formula  case  theory  remark  result
gas-phase reaction InMe2Et → InMe2 + Et  -  a collision-limit estimate on PBE0-D3(BJ)  not checked against measurements  maximum possible log10 k∞ at 200 °C, k∞ in s⁻¹ -6.7; maximum possible log10 k∞ at 300 °C, k∞ in s⁻¹ -2.2; maximum possible log10 k∞ at 400 °C, k∞ in s⁻¹ 0.9
gas-phase reaction V(NtBu)I3 → V(NtBu)I2 + I  -  a collision-limit estimate on CCSD(T)//PBE0-D3(BJ)  not checked against measurements; the program warned about an electronic state  maximum possible log10 k∞ at 200 °C, k∞ in s⁻¹ -6.4; maximum possible log10 k∞ at 300 °C, k∞ in s⁻¹ -2.1; maximum possible log10 k∞ at 400 °C, k∞ in s⁻¹ 0.9
gas-phase reaction RhBr3 → RhBr2 + Br  -  a collision-limit estimate on PBE0-D3(BJ)  not checked against measurements; a ground state's spin is unsure  maximum possible log10 k∞ at 200 °C, k∞ in s⁻¹ -2.8; maximum possible log10 k∞ at 300 °C, k∞ in s⁻¹ 0.5; maximum possible log10 k∞ at 400 °C, k∞ in s⁻¹ 2.9
gas-phase reaction WCl5(OSiMe3) → WCl5 + OSiMe3  -  a collision-limit estimate on PBE0-D3(BJ)  not checked against measurements; spin-orbit coupling is treated only roughly  maximum possible log10 k∞ at 200 °C, k∞ in s⁻¹ -16.7; maximum possible log10 k∞ at 300 °C, k∞ in s⁻¹ -10.4; maximum possible log10 k∞ at 400 °C, k∞ in s⁻¹ -5.9
gas-phase reaction GaMe2(OiPr) → GaMe2 + OiPr  -  a collision-limit estimate on ωB97M(2)//PBE0-D3(BJ)  not checked against measurements  maximum possible log10 k∞ at 200 °C, k∞ in s⁻¹ -26.4; maximum possible log10 k∞ at 300 °C, k∞ in s⁻¹ -18.4; maximum possible log10 k∞ at 400 °C, k∞ in s⁻¹ -12.8
gas-phase reaction Ag(OtBu) → Ag + OtBu  -  a collision-limit estimate on ωB97M-V//PBE0-D3(BJ)  not checked against measurements  maximum possible log10 k∞ at 200 °C, k∞ in s⁻¹ -5.2; maximum possible log10 k∞ at 300 °C, k∞ in s⁻¹ -1.5; maximum possible log10 k∞ at 400 °C, k∞ in s⁻¹ 1.2
the gas-phase reaction PI2 → PI + I  -  a collision-limit estimate on ωB97M(2)//PBE0-D3(BJ)  not checked against measurements  maximum possible log10 k∞ at 200 °C, k∞ in s⁻¹ -5.9; maximum possible log10 k∞ at 300 °C, k∞ in s⁻¹ -2.2; maximum possible log10 k∞ at 400 °C, k∞ in s⁻¹ 0.5
gas-phase reaction AlMe2(OtBu) → AlMe2 + OtBu  -  a collision-limit estimate on PBE0-D3(BJ)  not checked against measurements  maximum possible log10 k∞ at 200 °C, k∞ in s⁻¹ -32.4; maximum possible log10 k∞ at 300 °C, k∞ in s⁻¹ -23.3; maximum possible log10 k∞ at 400 °C, k∞ in s⁻¹ -17.0
gas-phase reaction Al(NiPr2)3 → Al(NiPr2)2 + NiPr2  -  a collision-limit estimate on ωB97M-V//PBE0-D3(BJ)  not checked against measurements  maximum possible log10 k∞ at 200 °C, k∞ in s⁻¹ -20.0; maximum possible log10 k∞ at 300 °C, k∞ in s⁻¹ -12.8; maximum possible log10 k∞ at 400 °C, k∞ in s⁻¹ -7.7
the gas-phase reaction Zn(NHtBu)2 → Zn(NHtBu) + NHtBu  -  a collision-limit estimate on ωB97M(2)//PBE0-D3(BJ)  not checked against measurements  maximum possible log10 k∞ at 200 °C, k∞ in s⁻¹ -17.3; maximum possible log10 k∞ at 300 °C, k∞ in s⁻¹ -10.7; maximum possible log10 k∞ at 400 °C, k∞ in s⁻¹ -6.0
gas-phase reaction AlMe2(CH2SiMe3) → AlMe2 + CH2SiMe3  -  a collision-limit estimate on CCSD(T)//PBE0-D3(BJ)  not checked against measurements  maximum possible log10 k∞ at 200 °C, k∞ in s⁻¹ -19.1; maximum possible log10 k∞ at 300 °C, k∞ in s⁻¹ -12.3; maximum possible log10 k∞ at 400 °C, k∞ in s⁻¹ -7.5
gas-phase reaction W(iBu)Cl5 → WCl5 + iBu  -  a collision-limit estimate on PBE0-D3(BJ)  not checked against measurements; spin-orbit coupling is treated only roughly; at the collision or kT/h limit  maximum possible log10 k∞ at 400 °C, k∞ in s⁻¹ 13.1
gas-phase reaction Fe(nacnac)2 → Fe(nacnac) + nacnac  nacnac: N,N'-dimethyl-2,4-pentanediiminato  a collision-limit estimate on ωB97M(2)//PBE0-D3(BJ)  not checked against measurements; a ground state's spin is unsure  maximum possible log10 k∞ at 200 °C, k∞ in s⁻¹ -27.1; maximum possible log10 k∞ at 300 °C, k∞ in s⁻¹ -18.7; maximum possible log10 k∞ at 400 °C, k∞ in s⁻¹ -12.7
gas-phase reaction Ba(OMe)2 → Ba(OMe) + OMe  -  a collision-limit estimate on CCSD(T)//PBE0-D3(BJ)  not checked against measurements  maximum possible log10 k∞ at 200 °C, k∞ in s⁻¹ -26.0; maximum possible log10 k∞ at 300 °C, k∞ in s⁻¹ -18.6; maximum possible log10 k∞ at 400 °C, k∞ in s⁻¹ -13.4
gas-phase reaction WF4 → WF3 + F  -  a collision-limit estimate on r2SCAN-D4//PBE0-D3(BJ)  not checked against measurements  maximum possible log10 k∞ at 200 °C, k∞ in s⁻¹ -40.3; maximum possible log10 k∞ at 300 °C, k∞ in s⁻¹ -30.2; maximum possible log10 k∞ at 400 °C, k∞ in s⁻¹ -23.1
gas-phase reaction TaCl4(hmds) → TaCl4 + hmds  hmds: bis(trimethylsilyl)amido  a collision-limit estimate on ωB97M-V//PBE0-D3(BJ)  not checked against measurements  maximum possible log10 k∞ at 200 °C, k∞ in s⁻¹ -18.3; maximum possible log10 k∞ at 300 °C, k∞ in s⁻¹ -11.3; maximum possible log10 k∞ at 400 °C, k∞ in s⁻¹ -6.4
gas-phase reaction Li(iPr-amd) → Li + iPr-amd  iPr-amd: N,N'-diisopropylacetamidinato  a collision-limit estimate on ωB97M(2)//PBE0-D3(BJ)  not checked against measurements  maximum possible log10 k∞ at 200 °C, k∞ in s⁻¹ -23.8; maximum possible log10 k∞ at 300 °C, k∞ in s⁻¹ -16.7; maximum possible log10 k∞ at 400 °C, k∞ in s⁻¹ -11.7
gas-phase reaction ScCl3(NHMe2) → ScCl3 + HNMe2  -  a collision-limit estimate on ωB97M(2)//PBE0-D3(BJ)  not checked against measurements  maximum possible log10 k∞ at 200 °C, k∞ in s⁻¹ -1.6; maximum possible log10 k∞ at 300 °C, k∞ in s⁻¹ 1.9; maximum possible log10 k∞ at 400 °C, k∞ in s⁻¹ 4.3
gas-phase reaction WF → W + F  -  a collision-limit estimate on CCSD(T)//PBE0-D3(BJ)  not checked against measurements; a ground state's spin is unsure  maximum possible log10 k∞ at 200 °C, k∞ in s⁻¹ -41.7; maximum possible log10 k∞ at 300 °C, k∞ in s⁻¹ -31.8; maximum possible log10 k∞ at 400 °C, k∞ in s⁻¹ -24.9
gas-phase reaction GeCl3(iPr-amd) → GeCl3 + iPr-amd  iPr-amd: N,N'-diisopropylacetamidinato  a collision-limit estimate on r2SCAN-D4//PBE0-D3(BJ)  not checked against measurements  maximum possible log10 k∞ at 200 °C, k∞ in s⁻¹ -11.2; maximum possible log10 k∞ at 300 °C, k∞ in s⁻¹ -5.6; maximum possible log10 k∞ at 400 °C, k∞ in s⁻¹ -1.7
gas-phase reaction GaCl2 → GaCl + Cl  -  a collision-limit estimate on ωB97M(2)//PBE0-D3(BJ)  not checked against measurements  maximum possible log10 k∞ at 200 °C, k∞ in s⁻¹ -6.0; maximum possible log10 k∞ at 300 °C, k∞ in s⁻¹ -2.3; maximum possible log10 k∞ at 400 °C, k∞ in s⁻¹ 0.3
gas-phase reaction SnH2(NHMe2) → SnH2 + HNMe2  -  a collision-limit estimate on r2SCAN-D4//PBE0-D3(BJ)  not checked against measurements  maximum possible log10 k∞ at 200 °C, k∞ in s⁻¹ 5.3; maximum possible log10 k∞ at 300 °C, k∞ in s⁻¹ 7.4; maximum possible log10 k∞ at 400 °C, k∞ in s⁻¹ 8.9
gas-phase reaction Sn(tBu)4 → Sn(tBu)3 + tBu  -  a collision-limit estimate on r2SCAN-D4//PBE0-D3(BJ)  not checked against measurements  maximum possible log10 k∞ at 200 °C, k∞ in s⁻¹ -0.2; maximum possible log10 k∞ at 300 °C, k∞ in s⁻¹ 3.6; maximum possible log10 k∞ at 400 °C, k∞ in s⁻¹ 6.2
gas-phase reaction InHI2 → InI2 + H  -  a collision-limit estimate on PBE0-D3(BJ)  not checked against measurements  maximum possible log10 k∞ at 200 °C, k∞ in s⁻¹ -11.2; maximum possible log10 k∞ at 300 °C, k∞ in s⁻¹ -6.3; maximum possible log10 k∞ at 400 °C, k∞ in s⁻¹ -2.9